{"formula": "Y6TeS12", "sg": "R-3", "xc": "r2SCAN meta-GGA", "absorption cross section per unit volume of a small sphere in water from 400 to 700 nm [μm²/μm³]": 5.4, "absorption cross section per unit volume of a small sphere in water from 700 to 1350 nm [μm²/μm³]": 6.2}
{"formula": "tetragonal MgHfPt", "sg": "P4/nmm", "xc": "r2SCAN meta-GGA", "absorption cross section per unit volume of a small sphere in water from 400 to 700 nm [μm²/μm³]": 20, "absorption cross section per unit volume of a small sphere in water from 700 to 1350 nm [μm²/μm³]": 4.5}
{"formula": "hexagonal Ti2Fe3Ge", "sg": "P63/mmc", "xc": "r2SCAN meta-GGA", "absorption cross section per unit volume of a small sphere in water from 400 to 700 nm [μm²/μm³]": 13, "absorption cross section per unit volume of a small sphere in water from 700 to 1350 nm [μm²/μm³]": 3.9}
{"formula": "monoclinic Pd3Cu2Au8", "sg": "P2/m", "xc": "r2SCAN meta-GGA", "absorption cross section per unit volume of a small sphere in water from 400 to 700 nm [μm²/μm³]": 22, "absorption cross section per unit volume of a small sphere in water from 700 to 1350 nm [μm²/μm³]": 4.7}
{"formula": "BaPt2Ga", "sg": "R-3m", "xc": "r2SCAN meta-GGA", "absorption cross section per unit volume of a small sphere in water from 400 to 700 nm [μm²/μm³]": 23, "absorption cross section per unit volume of a small sphere in water from 700 to 1350 nm [μm²/μm³]": 4.8}
{"formula": "tetragonal SrIrPtGe2", "sg": "P4/nmm", "xc": "r2SCAN meta-GGA", "absorption cross section per unit volume of a small sphere in water from 400 to 700 nm [μm²/μm³]": 23, "absorption cross section per unit volume of a small sphere in water from 700 to 1350 nm [μm²/μm³]": 5.2}
{"formula": "orthorhombic HoPtSi", "sg": "Pnma", "xc": "r2SCAN meta-GGA", "absorption cross section per unit volume of a small sphere in water from 400 to 700 nm [μm²/μm³]": 17, "absorption cross section per unit volume of a small sphere in water from 700 to 1350 nm [μm²/μm³]": 7.8}
{"formula": "tetragonal La2MgCo", "sg": "P4/mmm", "xc": "r2SCAN meta-GGA", "absorption cross section per unit volume of a small sphere in water from 400 to 700 nm [μm²/μm³]": 16, "absorption cross section per unit volume of a small sphere in water from 700 to 1350 nm [μm²/μm³]": 6.0}
{"formula": "trigonal Sc2Pd3Cu", "sg": "P-3m1", "xc": "r2SCAN meta-GGA", "absorption cross section per unit volume of a small sphere in water from 400 to 700 nm [μm²/μm³]": 23, "absorption cross section per unit volume of a small sphere in water from 700 to 1350 nm [μm²/μm³]": 7.7}
{"formula": "W5SiB2", "sg": "I4/mcm", "xc": "r2SCAN meta-GGA", "absorption cross section per unit volume of a small sphere in water from 400 to 700 nm [μm²/μm³]": 18, "absorption cross section per unit volume of a small sphere in water from 700 to 1350 nm [μm²/μm³]": 3.0}
{"formula": "hexagonal BaRh4B", "sg": "P6/mmm", "xc": "r2SCAN meta-GGA", "absorption cross section per unit volume of a small sphere in water from 400 to 700 nm [μm²/μm³]": 15, "absorption cross section per unit volume of a small sphere in water from 700 to 1350 nm [μm²/μm³]": 4.5}
{"formula": "hexagonal Zr5Si3P", "sg": "P63/mcm", "xc": "r2SCAN meta-GGA", "absorption cross section per unit volume of a small sphere in water from 400 to 700 nm [μm²/μm³]": 13, "absorption cross section per unit volume of a small sphere in water from 700 to 1350 nm [μm²/μm³]": 4.8}
{"formula": "orthorhombic ScMgZr6", "sg": "Amm2", "xc": "r2SCAN meta-GGA", "absorption cross section per unit volume of a small sphere in water from 400 to 700 nm [μm²/μm³]": 13, "absorption cross section per unit volume of a small sphere in water from 700 to 1350 nm [μm²/μm³]": 4.7}
{"formula": "orthorhombic Y3Mg9Ag2", "sg": "Immm", "xc": "r2SCAN meta-GGA", "absorption cross section per unit volume of a small sphere in water from 400 to 700 nm [μm²/μm³]": 23, "absorption cross section per unit volume of a small sphere in water from 700 to 1350 nm [μm²/μm³]": 5.2}
{"formula": "tetragonal Ba2Ag3GaGe4", "sg": "P-4m2", "xc": "r2SCAN meta-GGA", "absorption cross section per unit volume of a small sphere in water from 400 to 700 nm [μm²/μm³]": 19, "absorption cross section per unit volume of a small sphere in water from 700 to 1350 nm [μm²/μm³]": 7.8}
{"formula": "CuZn5", "sg": "Pmma", "xc": "r2SCAN meta-GGA", "absorption cross section per unit volume of a small sphere in water from 400 to 700 nm [μm²/μm³]": 7.1, "absorption cross section per unit volume of a small sphere in water from 700 to 1350 nm [μm²/μm³]": 4.7}
{"formula": "Sc2Rh6C", "sg": "Fm-3m", "xc": "r2SCAN meta-GGA", "absorption cross section per unit volume of a small sphere in water from 400 to 700 nm [μm²/μm³]": 12, "absorption cross section per unit volume of a small sphere in water from 700 to 1350 nm [μm²/μm³]": 6.0}
{"formula": "orthorhombic Eu3InP3", "sg": "Pnma", "xc": "r²SCAN+rVV10", "absorption cross section per unit volume of a small sphere in water from 400 to 700 nm [μm²/μm³]": 6.5, "absorption cross section per unit volume of a small sphere in water from 700 to 1350 nm [μm²/μm³]": 5.8}
{"formula": "tetragonal Sr2Cu4ZnGa3", "sg": "P-4m2", "xc": "r2SCAN meta-GGA", "absorption cross section per unit volume of a small sphere in water from 400 to 700 nm [μm²/μm³]": 27, "absorption cross section per unit volume of a small sphere in water from 700 to 1350 nm [μm²/μm³]": 4.1}
{"formula": "Zr2Zn2Ga", "sg": "P4/mbm", "xc": "r2SCAN meta-GGA", "absorption cross section per unit volume of a small sphere in water from 400 to 700 nm [μm²/μm³]": 14, "absorption cross section per unit volume of a small sphere in water from 700 to 1350 nm [μm²/μm³]": 4.3}
{"formula": "MgIr3Al2", "sg": "P4/mmm", "xc": "r2SCAN meta-GGA", "absorption cross section per unit volume of a small sphere in water from 400 to 700 nm [μm²/μm³]": 18, "absorption cross section per unit volume of a small sphere in water from 700 to 1350 nm [μm²/μm³]": 9.4}
{"formula": "hexagonal LaVB4", "sg": "P6/mmm", "xc": "r2SCAN meta-GGA", "absorption cross section per unit volume of a small sphere in water from 400 to 700 nm [μm²/μm³]": 13, "absorption cross section per unit volume of a small sphere in water from 700 to 1350 nm [μm²/μm³]": 3.7}
{"formula": "tetragonal La2PdAu3Si4", "sg": "P-4m2", "xc": "r2SCAN meta-GGA", "absorption cross section per unit volume of a small sphere in water from 400 to 700 nm [μm²/μm³]": 16, "absorption cross section per unit volume of a small sphere in water from 700 to 1350 nm [μm²/μm³]": 7.5}
{"formula": "tetragonal SrCu2As2", "sg": "P4/nmm", "xc": "r2SCAN meta-GGA", "absorption cross section per unit volume of a small sphere in water from 400 to 700 nm [μm²/μm³]": 16, "absorption cross section per unit volume of a small sphere in water from 700 to 1350 nm [μm²/μm³]": 10}
{"formula": "rhombohedral Rh4GaSi3", "sg": "R3", "xc": "r2SCAN meta-GGA", "absorption cross section per unit volume of a small sphere in water from 400 to 700 nm [μm²/μm³]": 9.2, "absorption cross section per unit volume of a small sphere in water from 700 to 1350 nm [μm²/μm³]": 5.9}
{"formula": "Sc5NbZn4", "sg": "P4/mmm", "xc": "r2SCAN meta-GGA", "absorption cross section per unit volume of a small sphere in water from 400 to 700 nm [μm²/μm³]": 17, "absorption cross section per unit volume of a small sphere in water from 700 to 1350 nm [μm²/μm³]": 7.7}
{"formula": "tetragonal Ag9Au2Sn", "sg": "P4/mmm", "xc": "r2SCAN meta-GGA", "absorption cross section per unit volume of a small sphere in water from 400 to 700 nm [μm²/μm³]": 31, "absorption cross section per unit volume of a small sphere in water from 700 to 1350 nm [μm²/μm³]": 1.8}
{"formula": "rhombohedral SnP3", "sg": "R-3m", "xc": "r2SCAN meta-GGA", "absorption cross section per unit volume of a small sphere in water from 400 to 700 nm [μm²/μm³]": 9.5, "absorption cross section per unit volume of a small sphere in water from 700 to 1350 nm [μm²/μm³]": 7.1}
{"formula": "hexagonal Mg3Ni2IrIn3", "sg": "P-62m", "xc": "r2SCAN meta-GGA", "absorption cross section per unit volume of a small sphere in water from 400 to 700 nm [μm²/μm³]": 16, "absorption cross section per unit volume of a small sphere in water from 700 to 1350 nm [μm²/μm³]": 4.9}
{"formula": "orthorhombic PdAg2Zn3", "sg": "Cmmm", "xc": "r2SCAN meta-GGA", "absorption cross section per unit volume of a small sphere in water from 400 to 700 nm [μm²/μm³]": 37, "absorption cross section per unit volume of a small sphere in water from 700 to 1350 nm [μm²/μm³]": 0.62}
{"formula": "tetragonal Fe3Pt2", "sg": "I4/mmm", "xc": "r2SCAN meta-GGA", "absorption cross section per unit volume of a small sphere in water from 400 to 700 nm [μm²/μm³]": 13, "absorption cross section per unit volume of a small sphere in water from 700 to 1350 nm [μm²/μm³]": 4.8}
{"formula": "orthorhombic Ti2AgGa3", "sg": "Imm2", "xc": "r2SCAN meta-GGA", "absorption cross section per unit volume of a small sphere in water from 400 to 700 nm [μm²/μm³]": 12, "absorption cross section per unit volume of a small sphere in water from 700 to 1350 nm [μm²/μm³]": 5.3}